| formula | symmetry | system | theory | remark | result |
|---|---|---|---|---|---|
| trigonal MgCdZn2Se4 | P3m1, No. 156 | point defect Cd_Mg (q = 0), 32-atom cell, from the pure elements | r²SCAN+D3(BJ) | - | formation energy 1.49 eV |
| trigonal Hf3TiP4 (11-20) surface | P3m1, No. 156 | 7.2 Å film | GGA-PBEsol | - | density of states within about 0.2 eV of the Fermi level 0.603 states/eV per atom |
| rhombohedral ZrTi6Sn3Si | R3m, No. 160 | - | PET-OMAD-S (machine-learned potential) | - | transverse speed of sound in a polycrystal 2.864 km/s; elastic Debye temperature 364.6 K |
| monoclinic Hf6C3N2O | C2/m, No. 12 | - | MS-B86bl | doubtful: it includes the strain energy of another functional's geometry | formation energy -1.51 eV/atom |
| hexagonal V2Cl3Br3 | P-62m, No. 189 | point defect Ti_V, 25% Ti | rev-vdW-DF2 | - | density of states within about 0.4 eV of the Fermi level 0.605 states/eV per atom; spin polarisation near the Fermi level 71.71 %; net spin moment of the cell 5.035 μB; largest spin moment on one atom 1.708 μB |
| orthorhombic MgTeMoO6 | P2_12_12, No. 18 | - | r²SCAN | - | computed band gap 3.28 eV |
| monoclinic Cd5S2Se2Te | Cm, No. 8 | - | PET-OMAD-S (machine-learned potential) | - | shear modulus (Hill average) 15.50 GPa; Young's modulus (Hill average) 42.25 GPa; Poisson's ratio (Hill average) 0.363; longitudinal speed of sound in a polycrystal 3.635 km/s; transverse speed of sound in a polycrystal 1.686 km/s; elastic Debye temperature 186.7 K |
| hexagonal VGe2 | P6_222, No. 180 | - | r²SCAN | - | formation energy -0.13 eV/atom |